Simulation summary

* 2H-YCuO2, -1.2% equibiaxial strain in (10-10): PET-OMAD-S+D3(BJ) (machine-learned potential) energy relative to the unstrained cell 3.747 meV/atom, mean in-plane stress, positive in tension -3.394 GPa
* InBi in P4/nmm, No. 129, under uniaxial strain of -1% in the [110] direction: DFT-r2SCAN energy relative to the unstrained cell 0.318 meV/atom, uniaxial stress, positive in tension -0.339 GPa
* Hg2Cd4S3Se3 in P3m1, No. 156, -0.8% equibiaxial strain in (0001): PET-MAD-S 1.6 (machine-learned potential) energy relative to the unstrained cell 0.929 meV/atom, mean in-plane stress, positive in tension -0.680 GPa
* Sc4ZrAg in P4/mmm, No. 123, +2.4% equibiaxial strain in (001): MACE-MPA-0 (machine-learned potential) energy relative to the unstrained cell 5.097 meV/atom, mean in-plane stress, positive in tension 1.455 GPa
* WMo2Se6 in P-6m2, No. 187, -1.5% equibiaxial strain in (0001): PET-OMAD-S+D3(BJ) (machine-learned potential) energy relative to the unstrained cell 6.562 meV/atom, mean in-plane stress, positive in tension -3.696 GPa
* CuAg3Mo2Te8 in F222, No. 22, (010) biaxial strain, ε∥ = +2%, ε⊥ = 0: r2SCAN+rVV10 energy relative to the unstrained cell 4.945 meV/atom, mean in-plane stress, positive in tension 1.276 GPa
* MoFe4Au in F-43m, No. 216, +2% equibiaxial strain in (001): MACE-MPA-0 (machine-learned potential) energy relative to the unstrained cell 8.969 meV/atom, mean in-plane stress, positive in tension 5.433 GPa
* HfZr2Rh3 in Immm, No. 71, -1% equibiaxial strain in (001): SevenNet-0 (machine-learned potential) energy relative to the unstrained cell 1.541 meV/atom, mean in-plane stress, positive in tension -1.319 GPa